First-principles data

L21 Ni$_{2}$MnGe by DFT-r2SCAN => CIELAB lightness L* 73, CIELAB red-green coordinate a* -5, b* 9, C* value in CIELAB color space 10